Relaxed structures from a DFT study of these cases:
- tricarbonyl(trimethylenemethane)ruthenium adsorbed on a full inhibitor layer of butanethiol (bound by BuSH → C4H9S* + H*; 2.5 per nm²) on bare TiC(100)
- the reaction Ru(tmm)(CO)3 → Ru(tmm)(CO)2* + CO* (Ru(tmm)(CO)3 = tricarbonyl(trimethylenemethane)ruthenium) at a full inhibitor layer of butanethiol (bound by BuSH → C4H9S* + H*; 2.5 per nm²) on bare TiC(100)
- the reaction [C4H9S]* + Ru(tmm)(CO)3 → [C4H9S]Ru(tmm)(CO)2* + CO (Ru(tmm)(CO)3 = tricarbonyl(trimethylenemethane)ruthenium) at a full inhibitor layer of butanethiol (bound by BuSH → C4H9S* + H*; 2.5 per nm²) on bare TiC(100)
- tricarbonyl(trimethylenemethane)ruthenium adsorbed on a full inhibitor layer of butanethiol (bound by BuSH → C4H9S* + H*; 2.5 per nm²), less one molecule per cell, on bare TiC(100)
- the reaction Ru(tmm)(CO)3 → Ru(tmm)(CO)2* + CO* (Ru(tmm)(CO)3 = tricarbonyl(trimethylenemethane)ruthenium) at a full inhibitor layer of butanethiol (bound by BuSH → C4H9S* + H*; 2.5 per nm²), less one molecule per cell, on bare TiC(100)
- the reaction [C4H9S]* + Ru(tmm)(CO)3 → [C4H9S]Ru(tmm)(CO)2* + CO (Ru(tmm)(CO)3 = tricarbonyl(trimethylenemethane)ruthenium) at a full inhibitor layer of butanethiol (bound by BuSH → C4H9S* + H*; 2.5 per nm²), less one molecule per cell, on bare TiC(100)

They can include metastable forms and reference structures, such as a clean host or a free molecule. Learned potentials proposed many of the starting structures, and made any amorphous part.

A slab (C71H36O3RuS3Ti52), relaxed in r2SCAN+rVV10 with the first 52 atoms held:
166
Lattice="11.0156 0 0 0 11.0156 0 0 0 27.5" pbc="T T F"
C 0 0 6
Ti 2.118 0.424 6
C 4.237 0.847 6
Ti 6.355 1.271 6
C 8.473 1.695 6
Ti 10.592 2.118 6
C 1.695 2.542 6
Ti 3.813 2.966 6
C 5.931 3.389 6
Ti 8.05 3.813 6
C 10.168 4.237 6
Ti 1.271 4.66 6
C 3.389 5.084 6
Ti 5.508 5.508 6
C 7.626 5.931 6
Ti 9.745 6.355 6
C 0.847 6.779 6
Ti 2.966 7.203 6
C 5.084 7.626 6
Ti 7.203 8.05 6
C 9.321 8.473 6
Ti 0.424 8.897 6
C 2.542 9.321 6
Ti 4.66 9.745 6
C 6.779 10.168 6
Ti 8.897 10.592 6
Ti 0 0 8.16
C 2.118 0.424 8.16
Ti 4.237 0.847 8.16
C 6.355 1.271 8.16
Ti 8.473 1.695 8.16
C 10.592 2.118 8.16
Ti 1.695 2.542 8.16
C 3.813 2.966 8.16
Ti 5.931 3.389 8.16
C 8.05 3.813 8.16
Ti 10.168 4.237 8.16
C 1.271 4.66 8.16
Ti 3.389 5.084 8.16
C 5.508 5.508 8.16
Ti 7.626 5.931 8.16
C 9.745 6.355 8.16
Ti 0.847 6.779 8.16
C 2.966 7.203 8.16
Ti 5.084 7.626 8.16
C 7.203 8.05 8.16
Ti 9.321 8.473 8.16
C 0.424 8.897 8.16
Ti 2.542 9.321 8.16
C 4.66 9.745 8.16
Ti 6.779 10.168 8.16
C 8.897 10.592 8.16
C 0 0.003 10.333
Ti 2.102 0.443 10.275
C 4.242 0.853 10.328
Ti 6.345 1.257 10.282
C 8.468 1.69 10.332
Ti 10.594 2.118 10.271
C 1.69 2.539 10.313
Ti 3.81 2.96 10.274
C 5.932 3.387 10.334
Ti 8.058 3.806 10.288
C 10.165 4.242 10.328
Ti 1.266 4.648 10.282
C 3.4 5.088 10.329
Ti 5.511 5.503 10.272
C 7.637 5.928 10.332
Ti 9.732 6.359 10.277
C 0.846 6.782 10.342
Ti 2.967 7.181 10.277
C 5.083 7.619 10.336
Ti 7.218 8.046 10.281
C 9.33 8.471 10.336
Ti 0.413 8.903 10.289
C 2.54 9.32 10.339
Ti 4.664 9.763 10.288
C 6.775 10.179 10.333
Ti 8.905 10.607 10.283
Ti 5.149 7.637 12.337
Ti 2.528 9.389 12.33
Ti 11.003 0.054 12.41
Ti 4.16 0.904 12.404
Ti 8.52 1.711 12.381
Ti 1.684 2.547 12.377
Ti 5.938 3.387 12.356
Ti 10.183 4.183 12.38
Ti 3.376 5.005 12.386
Ti 7.632 5.881 12.388
Ti 0.857 6.738 12.359
Ti 9.291 8.54 12.398
Ti 6.85 10.139 12.387
C 2.12 0.442 12.509
C 10.59 2.126 12.534
C 3.799 2.972 12.506
C 8.054 3.798 12.494
C 1.278 4.639 12.453
C 7.194 8.071 12.477
C 4.663 9.731 12.504
C 8.906 10.595 12.502
C 6.373 1.291 12.646
C 5.521 5.477 12.573
C 2.974 7.215 12.635
C 0.424 8.924 12.56
C 9.763 6.337 12.662
H 5.764 5.805 13.62
H 0.675 8.801 13.643
H 4.343 9.631 13.57
S 5.831 0.69 14.246
S 2.58 6.579 14.265
S 9.07 6.836 14.252
H 0.181 4.728 14.468
H 5.323 7.908 14.651
H 8.139 2.632 14.959
O 11.012 10.847 15.038
H 5.685 2.897 15.137
H 2.059 3.379 15.21
H 2.983 8.756 15.259
H 9.807 4.12 15.391
C 10.661 4.805 15.426
C 6.171 1.983 15.495
C 3.323 7.74 15.495
C 10.197 6.235 15.58
H 0.039 6.913 15.585
C 4.833 7.667 15.608
H 7.341 8.878 15.727
C 7.634 2.193 15.831
H 0.744 2.338 15.756
H 7.454 4.949 15.912
H 5.137 6.643 15.856
H 8.107 1.224 16.027
C 1.42 3.139 16.067
C 0.235 10.67 16.144
H 5.606 1.639 16.369
H 2.856 7.448 16.441
H 5.056 9.661 16.36
C 0.643 4.376 16.501
H 9.619 6.398 16.496
C 5.386 8.652 16.632
H 1.344 5.198 16.681
C 6.906 8.618 16.697
H 6.052 4.404 16.836
H 2.062 2.756 16.863
C 7.142 4.485 16.853
C 7.806 3.123 17.035
H 7.266 7.62 16.963
H 8.874 3.274 17.214
H 7.283 9.323 17.439
H 0.126 4.207 17.454
H 4.953 8.437 17.616
H 7.406 5.161 17.669
O 3.56 0.275 17.843
H 10.305 1.953 17.947
H 7.409 2.634 17.933
C 2.472 10.934 17.88
Ru 0.625 10.465 18.012
C 0.808 8.566 18.099
H 8.843 11.009 18.061
O 0.896 7.434 18.252
C 10.964 1.478 18.661
C 9.531 10.562 18.769
H 0.742 2.097 19.062
H 9.194 9.655 19.255
C 10.464 0.393 19.444
C 0.432 10.729 20.229
H 1.233 0.29 20.673
H 0.146 9.826 20.755

A slab (C71H36O3RuS3Ti52), relaxed in r2SCAN+rVV10 with the first 52 atoms held:
166
Lattice="11.0156 0 0 0 11.0156 0 0 0 27.5" pbc="T T F"
C 0 0 6
Ti 2.118 0.424 6
C 4.237 0.847 6
Ti 6.355 1.271 6
C 8.473 1.695 6
Ti 10.592 2.118 6
C 1.695 2.542 6
Ti 3.813 2.966 6
C 5.931 3.389 6
Ti 8.05 3.813 6
C 10.168 4.237 6
Ti 1.271 4.66 6
C 3.389 5.084 6
Ti 5.508 5.508 6
C 7.626 5.931 6
Ti 9.745 6.355 6
C 0.847 6.779 6
Ti 2.966 7.203 6
C 5.084 7.626 6
Ti 7.203 8.05 6
C 9.321 8.473 6
Ti 0.424 8.897 6
C 2.542 9.321 6
Ti 4.66 9.745 6
C 6.779 10.168 6
Ti 8.897 10.592 6
Ti 0 0 8.16
C 2.118 0.424 8.16
Ti 4.237 0.847 8.16
C 6.355 1.271 8.16
Ti 8.473 1.695 8.16
C 10.592 2.118 8.16
Ti 1.695 2.542 8.16
C 3.813 2.966 8.16
Ti 5.931 3.389 8.16
C 8.05 3.813 8.16
Ti 10.168 4.237 8.16
C 1.271 4.66 8.16
Ti 3.389 5.084 8.16
C 5.508 5.508 8.16
Ti 7.626 5.931 8.16
C 9.745 6.355 8.16
Ti 0.847 6.779 8.16
C 2.966 7.203 8.16
Ti 5.084 7.626 8.16
C 7.203 8.05 8.16
Ti 9.321 8.473 8.16
C 0.424 8.897 8.16
Ti 2.542 9.321 8.16
C 4.66 9.745 8.16
Ti 6.779 10.168 8.16
C 8.897 10.592 8.16
C -0.001 0.004 10.325
Ti 2.107 0.443 10.269
C 4.241 0.852 10.328
Ti 6.346 1.256 10.285
C 8.468 1.688 10.332
Ti 10.593 2.121 10.267
C 1.691 2.538 10.312
Ti 3.81 2.959 10.274
C 5.932 3.386 10.335
Ti 8.057 3.806 10.289
C 10.165 4.241 10.328
Ti 1.265 4.649 10.283
C 3.399 5.087 10.329
Ti 5.512 5.502 10.272
C 7.637 5.927 10.335
Ti 9.733 6.36 10.279
C 0.844 6.785 10.345
Ti 2.964 7.18 10.281
C 5.084 7.618 10.338
Ti 7.219 8.044 10.284
C 9.331 8.47 10.341
Ti 0.413 8.905 10.284
C 2.54 9.32 10.337
Ti 4.665 9.761 10.29
C 6.776 10.177 10.336
Ti 8.9 10.604 10.279
Ti 5.148 7.635 12.339
Ti 2.527 9.385 12.33
Ti 11.004 0.05 12.372
Ti 4.16 0.903 12.404
Ti 8.522 1.707 12.383
Ti 1.683 2.543 12.376
Ti 5.938 3.385 12.357
Ti 10.183 4.179 12.382
Ti 3.374 5.003 12.383
Ti 7.633 5.879 12.395
Ti 0.854 6.74 12.368
Ti 9.295 8.537 12.408
Ti 6.851 10.135 12.392
C 2.115 0.437 12.514
C 10.592 2.116 12.525
C 3.8 2.969 12.503
C 8.055 3.794 12.497
C 1.28 4.633 12.454
C 7.195 8.069 12.484
C 4.66 9.729 12.499
C 8.913 10.593 12.509
C 6.372 1.288 12.641
C 5.521 5.475 12.577
C 2.976 7.209 12.622
C 0.423 8.911 12.562
C 9.762 6.33 12.665
H 5.757 5.794 13.63
H 0.677 9.172 13.624
H 4.369 9.585 13.568
S 5.827 0.679 14.236
S 2.551 6.58 14.249
S 9.08 6.809 14.267
H 0.18 4.686 14.434
H 5.268 7.891 14.69
H 8.176 2.538 14.979
H 5.728 2.883 15.142
H 2.123 3.398 15.147
H 2.898 8.784 15.185
H 9.787 4.035 15.304
C 10.642 4.715 15.384
C 6.185 1.953 15.497
H 0.809 2.279 15.497
C 3.236 7.778 15.464
C 10.179 6.137 15.595
C 4.739 7.72 15.642
H 0.027 6.808 15.654
H 0.716 10.781 15.704
C 7.651 2.111 15.845
H 7.222 8.961 15.77
C 1.444 3.056 15.935
H 7.543 4.866 15.934
H 0.154 9.036 15.89
H 8.09 1.128 16.042
H 5.037 6.719 15.975
H 4.892 9.764 16.265
C 0.231 10.029 16.319
H 5.603 1.618 16.363
H 2.733 7.517 16.398
C 0.609 4.225 16.451
H 9.575 6.256 16.5
C 5.234 8.784 16.616
H 2.052 2.607 16.723
H 1.278 5.048 16.728
C 6.75 8.789 16.742
H 6.137 4.367 16.874
C 7.229 4.411 16.879
C 7.847 3.027 17.056
H 7.115 7.832 17.125
H 8.919 3.124 17.247
H 10.949 1.477 17.317
C 10.257 10.437 17.266
H 0.071 3.952 17.367
H 7.085 9.575 17.421
H 4.768 8.625 17.595
H 7.521 5.079 17.693
H 9.709 8.399 17.763
C 10.493 0.684 17.894
H 7.421 2.544 17.943
O 3.525 0.54 17.977
C 9.803 9.407 18.149
C 2.547 10.994 18.178
Ru 0.899 10.062 18.472
C 1.608 8.299 18.641
H 9.842 0.99 18.703
O 1.975 7.22 18.771
H 9.134 9.669 18.958
C 0.783 10.388 20.352
O 0.675 10.6 21.471

A slab (C64H30S3Ti52), relaxed in r2SCAN+rVV10 with the first 52 atoms held:
149
Lattice="11.0156 0 0 0 11.0156 0 0 0 25" pbc="T T F"
C 0 0 6
Ti 2.118 0.424 6
C 4.237 0.847 6
Ti 6.355 1.271 6
C 8.473 1.695 6
Ti 10.592 2.118 6
C 1.695 2.542 6
Ti 3.813 2.966 6
C 5.931 3.389 6
Ti 8.05 3.813 6
C 10.168 4.237 6
Ti 1.271 4.66 6
C 3.389 5.084 6
Ti 5.508 5.508 6
C 7.626 5.931 6
Ti 9.745 6.355 6
C 0.847 6.779 6
Ti 2.966 7.203 6
C 5.084 7.626 6
Ti 7.203 8.05 6
C 9.321 8.473 6
Ti 0.424 8.897 6
C 2.542 9.321 6
Ti 4.66 9.745 6
C 6.779 10.168 6
Ti 8.897 10.592 6
Ti 0 0 8.16
C 2.118 0.424 8.16
Ti 4.237 0.847 8.16
C 6.355 1.271 8.16
Ti 8.473 1.695 8.16
C 10.592 2.118 8.16
Ti 1.695 2.542 8.16
C 3.813 2.966 8.16
Ti 5.931 3.389 8.16
C 8.05 3.813 8.16
Ti 10.168 4.237 8.16
C 1.271 4.66 8.16
Ti 3.389 5.084 8.16
C 5.508 5.508 8.16
Ti 7.626 5.931 8.16
C 9.745 6.355 8.16
Ti 0.847 6.779 8.16
C 2.966 7.203 8.16
Ti 5.084 7.626 8.16
C 7.203 8.05 8.16
Ti 9.321 8.473 8.16
C 0.424 8.897 8.16
Ti 2.542 9.321 8.16
C 4.66 9.745 8.16
Ti 6.779 10.168 8.16
C 8.897 10.592 8.16
C 0.002 0.002 10.323
Ti 2.109 0.443 10.27
C 4.241 0.853 10.332
Ti 6.349 1.254 10.286
C 8.471 1.687 10.325
Ti 10.597 2.119 10.263
C 1.692 2.54 10.313
Ti 3.808 2.962 10.276
C 5.932 3.388 10.333
Ti 8.055 3.806 10.283
C 10.167 4.237 10.322
Ti 1.269 4.65 10.283
C 3.397 5.089 10.336
Ti 5.512 5.505 10.273
C 7.635 5.926 10.327
Ti 9.73 6.352 10.282
Ti 2.964 7.18 10.287
C 5.083 7.621 10.343
Ti 7.214 8.045 10.282
C 9.329 8.471 10.341
Ti 0.415 8.904 10.286
C 2.541 9.32 10.341
Ti 4.664 9.764 10.291
C 6.776 10.177 10.335
Ti 8.9 10.602 10.275
C 0.846 6.783 10.351
Ti 5.148 7.637 12.348
Ti 2.53 9.386 12.335
Ti 11.007 0.049 12.369
Ti 4.17 0.908 12.404
Ti 8.527 1.705 12.366
Ti 1.682 2.544 12.38
Ti 5.939 3.388 12.351
Ti 10.181 4.175 12.364
Ti 3.373 5.006 12.397
Ti 7.631 5.888 12.393
Ti 0.852 6.735 12.377
Ti 9.295 8.529 12.388
Ti 6.855 10.138 12.397
C 2.118 0.44 12.513
C 10.594 2.115 12.512
C 3.8 2.969 12.496
C 8.058 3.787 12.498
C 1.264 4.632 12.491
C 7.208 8.069 12.492
C 4.67 9.727 12.517
C 8.918 10.593 12.505
C 6.371 1.291 12.603
C 5.517 5.476 12.584
C 9.751 6.33 12.606
C 2.979 7.213 12.63
C 0.424 8.911 12.561
H 5.814 5.783 13.627
H 4.285 9.793 13.566
H 0.577 9.106 13.655
S 5.939 0.705 14.24
S 2.569 6.602 14.27
S 9.117 6.588 14.269
H 5.267 8.072 14.624
H 7.225 2.625 14.933
H 9.734 4.365 14.947
H 4.71 3.136 15.138
H 0.062 5.515 15.189
H 2.92 8.796 15.247
C 10.004 5.361 15.321
C 6.501 1.986 15.452
C 3.292 7.793 15.483
C 4.805 7.759 15.573
H 7.302 8.939 15.727
H 5.143 6.736 15.762
C 5.318 2.781 15.98
H 7.02 1.444 16.248
H 6.303 4.673 16.201
H 2.843 7.494 16.436
H 5.011 9.718 16.428
H 4.666 2.119 16.561
C 5.353 8.699 16.643
H 3.826 4.963 16.695
C 6.875 8.664 16.695
C 5.745 3.971 16.833
H 8.491 5.416 16.848
C 9.58 5.51 16.77
H 7.232 7.659 16.936
H 9.834 6.514 17.126
H 9.985 3.463 17.283
H 7.266 9.35 17.449
C 4.547 4.671 17.464
H 6.441 3.644 17.615
H 0.314 4.547 17.571
H 4.93 8.426 17.617
C 10.241 4.46 17.659
H 4.845 5.568 18.012
H 4.033 4.007 18.162
C 9.824 4.59 19.117
H 8.741 4.487 19.222
H 10.102 5.567 19.518
H 10.293 3.827 19.739

A slab (C71H36O3RuS3Ti52), relaxed in r2SCAN+rVV10 with the first 52 atoms held:
166
Lattice="11.0156 0 0 0 11.0156 0 0 0 27.5" pbc="T T F"
C 0 0 6
Ti 2.118 0.424 6
C 4.237 0.847 6
Ti 6.355 1.271 6
C 8.473 1.695 6
Ti 10.592 2.118 6
C 1.695 2.542 6
Ti 3.813 2.966 6
C 5.931 3.389 6
Ti 8.05 3.813 6
C 10.168 4.237 6
Ti 1.271 4.66 6
C 3.389 5.084 6
Ti 5.508 5.508 6
C 7.626 5.931 6
Ti 9.745 6.355 6
C 0.847 6.779 6
Ti 2.966 7.203 6
C 5.084 7.626 6
Ti 7.203 8.05 6
C 9.321 8.473 6
Ti 0.424 8.897 6
C 2.542 9.321 6
Ti 4.66 9.745 6
C 6.779 10.168 6
Ti 8.897 10.592 6
Ti 0 0 8.16
C 2.118 0.424 8.16
Ti 4.237 0.847 8.16
C 6.355 1.271 8.16
Ti 8.473 1.695 8.16
C 10.592 2.118 8.16
Ti 1.695 2.542 8.16
C 3.813 2.966 8.16
Ti 5.931 3.389 8.16
C 8.05 3.813 8.16
Ti 10.168 4.237 8.16
C 1.271 4.66 8.16
Ti 3.389 5.084 8.16
C 5.508 5.508 8.16
Ti 7.626 5.931 8.16
C 9.745 6.355 8.16
Ti 0.847 6.779 8.16
C 2.966 7.203 8.16
Ti 5.084 7.626 8.16
C 7.203 8.05 8.16
Ti 9.321 8.473 8.16
C 0.424 8.897 8.16
Ti 2.542 9.321 8.16
C 4.66 9.745 8.16
Ti 6.779 10.168 8.16
C 8.897 10.592 8.16
C 11.014 0.004 10.34
Ti 2.123 0.453 10.264
C 4.239 0.854 10.328
Ti 6.344 1.264 10.289
C 8.47 1.685 10.343
Ti 10.605 2.125 10.271
C 1.697 2.546 10.316
Ti 3.805 2.964 10.274
C 5.931 3.386 10.322
Ti 8.052 3.817 10.269
C 10.172 4.242 10.32
Ti 1.274 4.65 10.282
C 3.397 5.088 10.33
Ti 5.51 5.5 10.265
C 7.634 5.921 10.319
Ti 9.736 6.335 10.266
Ti 2.962 7.177 10.288
C 5.08 7.618 10.331
Ti 7.207 8.034 10.278
Ti 0.417 8.903 10.293
C 2.539 9.318 10.341
Ti 4.645 9.761 10.277
Ti 8.901 10.602 10.262
C 0.844 6.784 10.352
C 9.328 8.47 10.357
C 6.777 10.173 10.352
Ti 5.926 3.388 12.337
Ti 5.132 7.614 12.331
Ti 2.535 9.376 12.33
Ti 0.104 0.091 12.365
Ti 4.177 0.914 12.402
Ti 8.518 1.817 12.37
Ti 1.698 2.573 12.412
Ti 10.198 4.195 12.356
Ti 3.38 5.01 12.387
Ti 7.61 5.879 12.383
Ti 0.867 6.733 12.385
Ti 9.298 8.402 12.369
Ti 6.741 10.083 12.366
C 2.115 0.434 12.502
C 10.595 2.132 12.488
C 3.806 2.969 12.486
C 8.06 3.787 12.485
C 1.263 4.642 12.493
C 7.2 8.059 12.471
C 4.687 9.72 12.529
C 6.375 1.287 12.621
C 5.513 5.479 12.567
C 9.745 6.337 12.647
C 2.989 7.217 12.583
C 0.427 8.904 12.567
C 8.902 10.605 12.767
H 5.835 5.699 13.623
H 0.54 9.196 13.646
H 4.271 9.892 13.558
C 9.082 10.546 14.043
S 2.621 6.614 14.223
S 5.838 0.967 14.292
S 9.021 6.524 14.289
H 5.368 3.312 14.639
H 5.406 7.913 14.656
O 1.45 2.518 15.018
H 9.592 4.274 15.009
H 3.087 8.791 15.152
O 9.264 10.468 15.233
C 5.852 2.542 15.258
H 0.764 5.227 15.374
C 3.38 7.775 15.432
C 0.657 1.796 15.465
H 6.883 2.82 15.473
C 9.654 5.261 15.484
C 4.88 7.651 15.59
H 5.146 6.613 15.816
H 7.435 8.674 15.895
C 0.001 5.552 16.083
H 4.088 1.817 16.228
H 8.86 5.292 16.238
H 0.114 6.637 16.204
H 0.812 9.113 16.286
H 4.004 4.256 16.376
H 2.871 7.54 16.372
H 5.153 9.617 16.409
H 2.16 10.369 16.433
Ru 10.638 0.663 16.535
C 4.997 2.361 16.506
C 5.415 8.585 16.673
C 1.158 10.056 16.699
H 6.439 4.805 16.763
C 6.924 8.467 16.837
C 9.32 1.912 17.024
C 4.593 3.704 17.119
H 5.537 1.752 17.239
H 7.204 7.458 17.154
H 0.12 3.793 17.334
O 8.551 2.677 17.421
C 0.238 4.876 17.435
C 5.771 4.549 17.591
H 4.908 8.367 17.619
H 7.299 9.173 17.58
H 1.288 5.036 17.704
H 9.856 9.264 17.794
C 0.605 10.516 17.931
H 1.935 1.229 17.982
H 3.921 3.513 17.962
H 5.43 5.484 18.04
C 0.939 0.876 18.227
C 10.263 10.187 18.193
H 6.367 4.014 18.333
H 9.305 5.196 18.36
C 10.36 5.399 18.551
H 10.478 6.481 18.67
H 0.483 1.343 19.092
H 9.781 10.595 19.072
H 10.608 4.93 19.505

A slab (C71H36O3RuS3Ti52), relaxed in r2SCAN+rVV10 with the first 52 atoms held:
166
Lattice="11.0156 0 0 0 11.0156 0 0 0 27.5" pbc="T T F"
C 0 0 6
Ti 2.118 0.424 6
C 4.237 0.847 6
Ti 6.355 1.271 6
C 8.473 1.695 6
Ti 10.592 2.118 6
C 1.695 2.542 6
Ti 3.813 2.966 6
C 5.931 3.389 6
Ti 8.05 3.813 6
C 10.168 4.237 6
Ti 1.271 4.66 6
C 3.389 5.084 6
Ti 5.508 5.508 6
C 7.626 5.931 6
Ti 9.745 6.355 6
C 0.847 6.779 6
Ti 2.966 7.203 6
C 5.084 7.626 6
Ti 7.203 8.05 6
C 9.321 8.473 6
Ti 0.424 8.897 6
C 2.542 9.321 6
Ti 4.66 9.745 6
C 6.779 10.168 6
Ti 8.897 10.592 6
Ti 0 0 8.16
C 2.118 0.424 8.16
Ti 4.237 0.847 8.16
C 6.355 1.271 8.16
Ti 8.473 1.695 8.16
C 10.592 2.118 8.16
Ti 1.695 2.542 8.16
C 3.813 2.966 8.16
Ti 5.931 3.389 8.16
C 8.05 3.813 8.16
Ti 10.168 4.237 8.16
C 1.271 4.66 8.16
Ti 3.389 5.084 8.16
C 5.508 5.508 8.16
Ti 7.626 5.931 8.16
C 9.745 6.355 8.16
Ti 0.847 6.779 8.16
C 2.966 7.203 8.16
Ti 5.084 7.626 8.16
C 7.203 8.05 8.16
Ti 9.321 8.473 8.16
C 0.424 8.897 8.16
Ti 2.542 9.321 8.16
C 4.66 9.745 8.16
Ti 6.779 10.168 8.16
C 8.897 10.592 8.16
C -0.001 0.005 10.338
Ti 2.125 0.454 10.264
C 4.237 0.853 10.337
Ti 6.348 1.252 10.295
C 8.471 1.686 10.336
Ti 10.605 2.126 10.267
C 1.697 2.546 10.315
Ti 3.807 2.965 10.276
C 5.931 3.384 10.329
Ti 8.047 3.816 10.269
C 10.17 4.242 10.313
Ti 1.275 4.65 10.278
C 3.397 5.088 10.33
Ti 5.509 5.5 10.269
C 7.632 5.922 10.323
Ti 9.735 6.339 10.269
C 0.849 6.787 10.342
Ti 2.964 7.177 10.281
C 5.08 7.616 10.334
Ti 7.206 8.039 10.282
Ti 0.418 8.907 10.288
C 2.54 9.318 10.341
Ti 4.65 9.756 10.284
Ti 8.896 10.601 10.263
C 9.327 8.474 10.357
C 6.778 10.171 10.353
Ti 10.194 4.198 12.345
Ti 5.131 7.608 12.337
Ti 2.533 9.376 12.33
Ti 0.102 0.092 12.361
Ti 4.17 0.928 12.403
Ti 8.52 1.817 12.357
Ti 1.691 2.576 12.41
Ti 5.925 3.392 12.353
Ti 3.374 5.012 12.389
Ti 7.619 5.878 12.381
Ti 0.868 6.738 12.364
Ti 9.305 8.403 12.376
Ti 6.744 10.079 12.4
C 2.113 0.438 12.507
C 10.593 2.133 12.479
C 3.803 2.973 12.493
C 8.065 3.79 12.481
C 1.261 4.647 12.479
C 7.2 8.054 12.489
C 4.675 9.721 12.52
C 6.368 1.294 12.618
C 5.515 5.477 12.565
C 9.746 6.345 12.58
C 2.981 7.211 12.62
C 0.426 8.904 12.559
C 8.918 10.607 12.771
H 5.8 5.761 13.616
H 0.589 9.216 13.627
H 4.247 9.757 13.557
C 9.067 10.627 14.053
S 5.957 0.652 14.233
S 2.579 6.561 14.255
S 9.127 6.562 14.264
H 5.383 3.289 14.719
H 11 5.1 14.725
H 5.362 7.864 14.657
O 1.383 2.606 14.987
H 7.826 1.84 15.133
H 3.041 8.726 15.196
H 6.909 3.926 15.348
C 10.151 5.44 15.331
O 9.206 10.642 15.252
C 6.777 1.783 15.43
C 0.617 1.897 15.494
C 6.136 3.17 15.517
C 3.349 7.713 15.465
H 9.518 4.585 15.581
C 4.853 7.616 15.603
H 5.145 6.589 15.849
H 7.386 8.699 15.818
H 0.75 9.209 16.038
H 2.118 10.439 16.216
H 3.504 2.613 16.252
H 0.1 7.109 16.258
H 6.741 1.247 16.383
H 2.856 7.468 16.412
H 5.096 9.606 16.362
C 1.132 10.106 16.516
Ru 10.646 0.743 16.579
C 10.644 6.169 16.567
C 5.39 8.589 16.65
H 1.491 5.109 16.697
C 5.419 3.432 16.841
H 5.076 4.472 16.848
C 6.904 8.509 16.78
H 4.528 1.462 17.112
C 4.226 2.513 17.064
H 7.214 7.515 17.117
C 9.483 2.064 17.244
H 9.799 6.438 17.211
C 0.642 5.339 17.352
H 7.284 9.243 17.493
H 0.199 4.376 17.624
H 4.909 8.387 17.613
O 8.87 2.913 17.734
H 6.139 3.336 17.66
H 9.877 9.251 17.677
C 0.657 10.457 17.815
H 2.028 1.131 17.936
H 3.722 2.752 18.003
C 10.328 10.128 18.129
C 1.04 0.78 18.207
H 1.541 7.043 18.358
C 1.118 6.064 18.604
H 0.643 1.179 19.133
H 1.882 5.491 19.133
H 9.907 10.468 19.067
H 0.29 6.236 19.295
